{"formula": "CsHgBr3", "sg": "Pm-3m, No. 221", "xc": "DFT (PBEsol)", "enthalpy of formation [eV/atom]": -1.14}
{"formula": "MgS3", "sg": "P-421m, No. 113", "xc": "WC", "enthalpy of formation [eV/atom]": -0.58}
{"formula": "SnSe2", "sg": "Fd-3m, No. 227", "xc": "PET-OMat-S (machine-learned potential)", "enthalpy of formation [eV/atom]": -0.35, "lab value": "SnSe2 (P-3m1): formation enthalpy -121.34 kJ/mol"}
{"formula": "Au2BiScO4", "sg": "P-3m1, No. 164", "xc": "DFT (PBEsol)", "enthalpy of formation [eV/atom]": -1.44}
{"formula": "YAl4BN6", "sg": "P3m1", "xc": "rSCAN", "remark": "doubtful: it includes the strain energy of another functional's geometry", "enthalpy of formation [eV/atom]": -1.25}
{"formula": "MgHgSe10", "sg": "C2/m", "xc": "SevenNet-l3i5 (machine-learned potential)", "enthalpy of formation [eV/atom]": -0.10}
{"formula": "Te4Se5", "sg": "P1", "case": "P1 order with 22% unlike pairs", "xc": "PBE+D3", "remark": "doubtful: it includes the strain energy of another functional's geometry", "enthalpy of formation [eV/atom]": 0.04}
{"formula": "CaPbHfTiO6", "sg": "P-42c, No. 112", "xc": "SCAN", "remark": "doubtful: it includes the strain energy of another functional's geometry", "enthalpy of formation [eV/atom]": -3.13}
{"formula": "PdAu6AgIn2", "sg": "P3m1", "xc": "SevenNet-l3i5 (machine-learned potential)", "enthalpy of formation [eV/atom]": -0.09}
{"formula": "HfNbSi2", "sg": "Cmmm", "xc": "DFT (PBE)", "enthalpy of formation [eV/atom]": -0.38}
{"formula": "PtPd2IrSi4", "sg": "Pm", "xc": "DFT-LDA", "remark": "doubtful: it includes the strain energy of another functional's geometry", "enthalpy of formation [eV/atom]": -0.69}
{"formula": "In2GaP3", "sg": "I-4m2", "xc": "PET-MAD-S 1.6 (machine-learned potential)", "enthalpy of formation [eV/atom]": -0.40}
{"formula": "Au5Al", "sg": "R32, No. 155", "xc": "DFT (PBEsol)", "enthalpy of formation [eV/atom]": -0.16}
{"formula": "WTeO6", "sg": "P4cc", "xc": "DFT (PBEsol)", "enthalpy of formation [eV/atom]": -1.53}
{"formula": "AuIn", "sg": "P3m1", "xc": "revTPSS", "remark": "doubtful: it includes the strain energy of another functional's geometry", "enthalpy of formation [eV/atom]": 0.02, "lab value": "AuIn (phase not stated): formation enthalpy -10.8 kcal/mol (298.15 K)"}
{"formula": "SnGe2C3", "sg": "Cc", "case": "Cc order", "xc": "DFT (PBEsol)", "enthalpy of formation [eV/atom]": 0.53}